Relaxed structures from a DFT study of Al(C2H5)3 adsorbed on Al/Rh-terminated RhAl(110) precovered with 15.8 Rh per nm²

They can include metastable forms and reference structures, such as a clean host or a free molecule. Learned potentials proposed many of the starting structures, and made any amorphous part.

A slab (Al33C6H15Rh48), relaxed in rev-vdW-DF2 with the first 32 atoms held:
102
Lattice="10.3569 0 0 -3.4523 9.7646 0 0 0 27.5" pbc="T T F"
Rh 0.863 1.221 6
Al 3.452 1.221 6
Rh 6.042 1.221 6
Al 8.631 1.221 6
Al 0 3.662 6
Rh 2.589 3.662 6
Al 5.178 3.662 6
Rh 7.768 3.662 6
Rh -0.863 6.103 6
Al 1.726 6.103 6
Rh 4.315 6.103 6
Al 6.905 6.103 6
Al -1.726 8.544 6
Rh 0.863 8.544 6
Al 3.452 8.544 6
Rh 6.042 8.544 6
Al 0 0 8.114
Rh 2.589 0 8.114
Al 5.178 0 8.114
Rh 7.768 0 8.114
Rh -0.863 2.441 8.114
Al 1.726 2.441 8.114
Rh 4.315 2.441 8.114
Al 6.905 2.441 8.114
Al -1.726 4.882 8.114
Rh 0.863 4.882 8.114
Al 3.452 4.882 8.114
Rh 6.042 4.882 8.114
Rh -2.589 7.324 8.114
Al 0 7.324 8.114
Rh 2.589 7.324 8.114
Al 5.179 7.324 8.114
Rh 0.863 1.217 10.203
Al 3.457 1.207 10.209
Rh 6.05 1.211 10.206
Al 8.641 1.221 10.225
Al 0 3.666 10.241
Rh 2.562 3.661 10.171
Al 5.169 3.651 10.187
Rh 7.753 3.666 10.185
Rh -0.846 6.099 10.221
Rh 4.316 6.113 10.179
Al -1.712 8.531 10.246
Rh 0.886 8.535 10.24
Rh 6.055 8.545 10.242
Al 1.728 6.105 10.276
Al 6.917 6.128 10.25
Al 3.471 8.534 10.261
Rh 4.26 2.464 12.21
Rh 5.948 4.895 12.224
Rh 2.583 0.023 12.252
Rh 7.786 0.042 12.277
Rh 9.458 2.451 12.263
Al 8.542 4.822 12.321
Al 3.383 4.863 12.26
Rh -2.49 7.309 12.328
Rh 2.68 7.305 12.337
Al 5.212 0.015 12.447
Al 1.657 2.415 12.395
Al 6.843 2.455 12.41
Rh 0.842 4.861 12.359
Al 0.153 7.357 12.483
Al 5.313 7.356 12.52
Al -3.411 9.761 12.467
Rh 2.798 3.543 14.273
Rh -0.947 5.95 14.288
Rh 4.219 5.882 14.292
Rh 5.438 3.428 14.445
Rh 8.036 3.485 14.387
Rh 1.466 0.981 14.485
Rh 4.053 1.046 14.462
Rh 6.609 1.017 14.455
Rh 9.203 0.979 14.47
Rh 6.808 5.777 14.526
Rh -0.709 8.498 14.549
Rh 1.833 8.443 14.587
Rh 7.01 8.371 14.604
Rh 4.439 8.493 14.567
Rh 0.24 3.311 14.79
Rh 1.643 5.836 14.921
H 1.445 1.381 16.365
Al -0.27 5.044 16.41
C 0.739 2.267 16.557
H 4.282 6.029 16.668
H 9.337 0.992 16.865
C 2.108 5.97 16.966
H 1.41 2.923 17.144
H 3.651 4.409 17.058
H 1.999 7.049 17.177
C 3.52 5.483 17.265
C -0.397 1.722 17.419
H 7.248 5.769 17.398
H 1.442 5.46 17.702
H 9.286 2.513 17.777
H 7.431 4.067 17.836
C 7.714 5.09 18.134
C -1.118 5.278 18.18
H 0.008 1.19 18.3
H 3.777 5.657 18.328
H -0.871 6.306 18.501
H -0.659 4.606 18.926
H 7.247 5.292 19.112

A slab (Al33C6H15Rh48), relaxed in rev-vdW-DF2 with the first 32 atoms held:
102
Lattice="10.3569 0 0 -3.4523 9.7646 0 0 0 27.5" pbc="T T F"
Rh 0.863 1.221 6
Al 3.452 1.221 6
Rh 6.042 1.221 6
Al 8.631 1.221 6
Al 0 3.662 6
Rh 2.589 3.662 6
Al 5.178 3.662 6
Rh 7.768 3.662 6
Rh -0.863 6.103 6
Al 1.726 6.103 6
Rh 4.315 6.103 6
Al 6.905 6.103 6
Al -1.726 8.544 6
Rh 0.863 8.544 6
Al 3.452 8.544 6
Rh 6.042 8.544 6
Al 0 0 8.114
Rh 2.589 0 8.114
Al 5.178 0 8.114
Rh 7.768 0 8.114
Rh -0.863 2.441 8.114
Al 1.726 2.441 8.114
Rh 4.315 2.441 8.114
Al 6.905 2.441 8.114
Al -1.726 4.882 8.114
Rh 0.863 4.882 8.114
Al 3.452 4.882 8.114
Rh 6.042 4.882 8.114
Rh -2.589 7.324 8.114
Al 0 7.324 8.114
Rh 2.589 7.324 8.114
Al 5.179 7.324 8.114
Rh 0.87 1.212 10.206
Al 3.463 1.221 10.223
Rh 6.042 1.216 10.204
Al 8.636 1.206 10.211
Al -0.01 3.649 10.187
Rh 2.575 3.667 10.185
Al 5.177 3.665 10.236
Rh 7.741 3.66 10.171
Rh -0.862 6.113 10.179
Rh 4.332 6.099 10.221
Rh 0.878 8.545 10.241
Al 3.469 8.531 10.248
Rh 6.063 8.535 10.241
Al 1.74 6.127 10.252
Al 6.906 6.106 10.275
Al -1.709 8.535 10.258
Rh 9.442 2.462 12.214
Rh 0.769 4.891 12.224
Rh 2.608 0.043 12.273
Rh 7.765 0.022 12.257
Rh 4.28 2.451 12.259
Al 3.365 4.824 12.325
Al 8.557 4.862 12.258
Rh -2.498 7.306 12.336
Rh 2.694 7.31 12.332
Al 6.836 2.413 12.399
Al 1.666 2.455 12.411
Rh 6.015 4.856 12.352
Al 0.035 0.014 12.451
Al 5.331 7.348 12.501
Al 0.138 7.354 12.502
Al 1.771 9.76 12.465
Rh 7.989 3.539 14.271
Rh -0.932 5.876 14.277
Rh 4.235 5.925 14.313
Rh 2.865 3.475 14.386
Rh 1.439 1.022 14.456
Rh 4.03 0.976 14.463
Rh 6.65 0.981 14.49
Rh 9.236 1.045 14.468
Rh 0.264 3.435 14.455
Rh 1.646 5.772 14.518
Rh -0.73 8.485 14.548
Rh 1.837 8.368 14.602
Rh 4.472 8.495 14.555
Rh 7.026 8.455 14.589
Rh 5.426 3.321 14.786
Rh 6.845 5.865 14.852
H 6.598 1.359 16.363
Al 5.094 5.092 16.435
C 5.901 2.256 16.545
H -1.856 5.738 16.746
H 4.139 0.981 16.833
C 7.421 5.951 16.881
H -2.708 8.117 16.986
H 6.578 2.893 17.147
C 4.745 1.724 17.389
H 7.087 5.118 17.542
C 7.215 7.289 17.58
H 4.059 2.519 17.712
H 6.154 7.532 17.743
H 3.352 4.727 18.182
C 4.311 5.274 18.24
H 5.128 1.209 18.29
H 4.024 6.338 18.327
H 7.719 7.299 18.565
H 5.411 3.776 19.415
C 5.112 4.834 19.472
H 6.03 5.427 19.596
H 4.525 4.953 20.398

A slab (Al33C6H15Rh48), relaxed in rev-vdW-DF2 with the first 32 atoms held:
102
Lattice="10.3569 0 0 -3.4523 9.7646 0 0 0 27.5" pbc="T T F"
Rh 0.863 1.221 6
Al 3.452 1.221 6
Rh 6.042 1.221 6
Al 8.631 1.221 6
Al 0 3.662 6
Rh 2.589 3.662 6
Al 5.178 3.662 6
Rh 7.768 3.662 6
Rh -0.863 6.103 6
Al 1.726 6.103 6
Rh 4.315 6.103 6
Al 6.905 6.103 6
Al -1.726 8.544 6
Rh 0.863 8.544 6
Al 3.452 8.544 6
Rh 6.042 8.544 6
Al 0 0 8.114
Rh 2.589 0 8.114
Al 5.178 0 8.114
Rh 7.768 0 8.114
Rh -0.863 2.441 8.114
Al 1.726 2.441 8.114
Rh 4.315 2.441 8.114
Al 6.905 2.441 8.114
Al -1.726 4.882 8.114
Rh 0.863 4.882 8.114
Al 3.452 4.882 8.114
Rh 6.042 4.882 8.114
Rh -2.589 7.324 8.114
Al 0 7.324 8.114
Rh 2.589 7.324 8.114
Al 5.179 7.324 8.114
Rh 0.864 1.216 10.203
Al 3.461 1.208 10.205
Rh 6.051 1.212 10.207
Al 8.641 1.221 10.223
Al -0.003 3.665 10.241
Rh 2.562 3.662 10.172
Al 5.169 3.651 10.188
Rh 7.754 3.665 10.187
Rh -0.846 6.098 10.221
Rh 4.315 6.114 10.181
Al -1.711 8.529 10.243
Rh 0.888 8.534 10.236
Rh 6.054 8.544 10.242
Al 1.728 6.106 10.278
Al 6.917 6.127 10.252
Al 3.469 8.535 10.263
Rh 2.606 0.013 12.242
Rh 4.262 2.462 12.212
Rh 5.944 4.895 12.224
Rh 7.783 0.046 12.278
Rh 9.461 2.452 12.271
Al 8.543 4.828 12.326
Al 3.381 4.863 12.264
Rh -2.489 7.314 12.329
Rh 2.677 7.308 12.343
Al 1.663 2.417 12.379
Al 6.844 2.46 12.414
Rh 0.84 4.86 12.361
Al 5.213 0.019 12.454
Al 0.151 7.347 12.497
Al 5.313 7.36 12.523
Al -3.418 9.762 12.45
Rh 2.792 3.531 14.272
Rh -0.945 5.94 14.305
Rh 4.228 5.881 14.29
Rh 1.423 0.973 14.424
Rh 8.03 3.486 14.386
Rh 6.592 1.025 14.458
Rh 9.196 0.986 14.479
Rh 4.02 1.056 14.472
Rh 5.43 3.435 14.45
Rh 6.817 5.787 14.516
Rh -0.734 8.507 14.547
Rh 6.985 8.383 14.592
Rh 1.811 8.459 14.59
Rh 4.417 8.497 14.566
Rh 0.228 3.321 14.778
Rh 1.647 5.858 14.882
Al -0.136 5.028 16.443
H 1.496 2.093 16.667
H 4.273 5.871 16.678
C 0.613 2.752 16.809
C 2.11 6.115 16.927
H 9.56 1.097 16.963
H 2.154 7.216 17.01
H 3.44 4.381 17.167
C 3.441 5.475 17.297
H -1.827 7.449 17.425
C -0.506 2.002 17.527
H 1.036 3.529 17.494
H 8.941 2.607 17.654
H 1.377 5.826 17.719
H 8.232 4.993 17.989
C -1.136 5.476 18.089
C -1.314 6.99 18.287
H 3.702 5.693 18.35
H -0.349 7.51 18.399
H -0.172 1.674 18.529
H -0.658 5.019 18.973
H -1.913 7.216 19.184

A slab (Al33C6H15Rh48), relaxed in rev-vdW-DF2 with the first 32 atoms held:
102
Lattice="10.3569 0 0 -3.4523 9.7646 0 0 0 27.5" pbc="T T F"
Rh 0.863 1.221 6
Al 3.452 1.221 6
Rh 6.042 1.221 6
Al 8.631 1.221 6
Al 0 3.662 6
Rh 2.589 3.662 6
Al 5.178 3.662 6
Rh 7.768 3.662 6
Rh -0.863 6.103 6
Al 1.726 6.103 6
Rh 4.315 6.103 6
Al 6.905 6.103 6
Al -1.726 8.544 6
Rh 0.863 8.544 6
Al 3.452 8.544 6
Rh 6.042 8.544 6
Al 0 0 8.114
Rh 2.589 0 8.114
Al 5.178 0 8.114
Rh 7.768 0 8.114
Rh -0.863 2.441 8.114
Al 1.726 2.441 8.114
Rh 4.315 2.441 8.114
Al 6.905 2.441 8.114
Al -1.726 4.882 8.114
Rh 0.863 4.882 8.114
Al 3.452 4.882 8.114
Rh 6.042 4.882 8.114
Rh -2.589 7.324 8.114
Al 0 7.324 8.114
Rh 2.589 7.324 8.114
Al 5.179 7.324 8.114
Rh 0.872 1.216 10.205
Al 3.469 1.222 10.225
Rh 6.049 1.209 10.22
Al 8.637 1.199 10.223
Al -0.019 3.645 10.19
Rh 2.568 3.664 10.2
Al 5.165 3.654 10.203
Rh 7.745 3.658 10.184
Rh -0.872 6.112 10.178
Al 1.741 6.125 10.249
Rh 4.322 6.106 10.192
Rh 0.89 8.541 10.238
Rh 6.072 8.53 10.242
Al 6.912 6.115 10.26
Al -1.704 8.528 10.255
Al 3.487 8.535 10.255
Rh 2.609 0.025 12.248
Rh 9.443 2.446 12.237
Rh 0.718 4.915 12.207
Rh 7.839 0.001 12.301
Rh 4.298 2.478 12.267
Al 8.507 4.843 12.328
Rh 5.933 4.894 12.251
Rh 2.727 7.311 12.323
Al 0.067 0.013 12.423
Al 5.255 0.012 12.444
Al 1.697 2.469 12.419
Al 6.866 2.461 12.407
Al 3.32 4.841 12.356
Rh -2.486 7.295 12.356
Al 0.155 7.364 12.502
Al 5.343 7.385 12.572
Rh -0.798 5.809 14.321
Rh 4.332 5.949 14.344
Rh 1.445 0.973 14.437
Rh 6.588 1.07 14.445
Rh 0.407 3.415 14.433
Rh 2.992 3.42 14.423
Rh 8.135 3.421 14.368
Rh 4.021 0.923 14.458
Rh 9.231 0.982 14.466
Rh 5.553 3.501 14.494
Rh 1.771 5.725 14.46
Rh -0.754 8.465 14.526
Rh 1.822 8.366 14.553
Rh 6.973 8.444 14.619
Rh 6.968 5.748 14.681
Rh 4.36 8.609 14.939
H -1.066 5.886 16.219
Al 5.567 6.92 16.316
C 8.172 5.709 16.425
H 8.377 3.529 16.635
H 6.678 0.443 16.688
C 4.017 9.439 16.848
H 9.123 1.1 16.975
H 7.975 6.589 17.065
C 8.063 4.418 17.226
H 3.539 8.636 17.434
C 8.643 0.305 17.579
H 7.034 4.234 17.566
H 4.552 4.436 17.824
H 5.98 9.346 17.835
H 3.264 5.638 17.913
H 8.728 4.442 18.111
C 5.271 6.478 18.231
C 4.232 5.349 18.352
H 8.3 0.774 18.52
H 6.223 6.18 18.7
H 4.927 7.373 18.773
H 4.048 5.076 19.404
